{"formula": "rhombohedral aluminium carbide", "case": "P_C defect (5-fold site), 1-in-12 replacement", "xc": "PBE", "remark": "doubtful", "substitution energy [eV]": 1.77}
{"formula": "In2GaAlO6", "sg": "P-6m2, No. 187", "case": "Cd_In defect, 1-in-6 replacement", "xc": "r2SCAN", "remark": "doubtful: it includes the strain energy of another functional's geometry", "substitution energy [eV]": 3.28}